Simulation summary

PSF3 (space group Pmn21), at 1.5 GPa | PET-MAD-S 1.6+D3(BJ) (machine-learned potential) | lowest Γ-point phonon frequency excluding acoustic modes (imaginary reported as negative): 57.54 cm-1
TaNbMn (space group Imma), fixed TaVMn cell | r2SCAN | lowest Γ-point phonon frequency excluding acoustic modes (imaginary reported as negative): 105.2 cm-1
ZnInGaGeN4 (space group Pm) | PET-OMAD-S (machine-learned potential) | lowest Γ-point phonon frequency excluding acoustic modes (imaginary reported as negative): 100.8 cm-1
ordered Mg0.25Cd0.75S0.5Se0.5 (space group R3m), fixed MgPb3S2Se2 cell | r2SCAN | lowest Γ-point phonon frequency excluding acoustic modes (imaginary reported as negative): -51.30 cm-1
ordered PbSnS0.5Se1.5 (space group Pmm2), uniaxial strain ∥ [010]: +1.5%, transverse dimensions constant | r2SCAN | lowest Γ-point phonon frequency excluding acoustic modes (imaginary reported as negative): -115.4 cm-1
Co2AgAl (space group P3m1), under uniaxial strain of +2% in the [1-100] direction | EAM (force field) | lowest Γ-point phonon frequency excluding acoustic modes (imaginary reported as negative): 70.71 cm-1
Ti3TaGe2 (space group P-3m1) | PET-MAD-S 1.6 (machine-learned potential) | lowest Γ-point phonon frequency excluding acoustic modes (imaginary reported as negative): 129.1 cm-1
CuInGe2O6 (space group R3) | SevenNet-0 (machine-learned potential) | lowest Γ-point phonon frequency excluding acoustic modes (imaginary reported as negative): 76.59 cm-1
CrB-type ScSi (space group Cmcm), at 7.5 GPa | PET-OMat-S (machine-learned potential) | lowest Γ-point phonon frequency excluding acoustic modes (imaginary reported as negative): 196.5 cm-1
Cd5Hg2S6Se (space group Imm2), under uniaxial strain of -1% in the [100] direction | PET-OMat-S (machine-learned potential) | lowest Γ-point phonon frequency excluding acoustic modes (imaginary reported as negative): 22.45 cm-1
delafossite PdCoO2, under uniaxial strain of +0.75% in the [1-100] direction | r2SCAN | lowest Γ-point phonon frequency excluding acoustic modes (imaginary reported as negative): 162.0 cm-1
NaCaAsO4 (space group I-4) | PBEsol | lowest Γ-point phonon frequency excluding acoustic modes (imaginary reported as negative): 114.2 cm-1
MgCu4In (space group F-43m) | PBEsol | lowest Γ-point phonon frequency excluding acoustic modes (imaginary reported as negative): 93.64 cm-1
AgCuHgSnS4 (space group I-4), +0.5% biaxial strain parallel to (100) | PBEsol | lowest Γ-point phonon frequency excluding acoustic modes (imaginary reported as negative): 34.08 cm-1
Zn3TiRh4 (space group P4/mmm), fixed Al3TiRh4 cell | PET-OMAD-S (machine-learned potential) | lowest Γ-point phonon frequency excluding acoustic modes (imaginary reported as negative): 95.45 cm-1
As4Se3 (space group R-3m), at 3 gigapascals | r2SCAN+D3(BJ) | lowest Γ-point phonon frequency excluding acoustic modes (imaginary reported as negative): 37.76 cm-1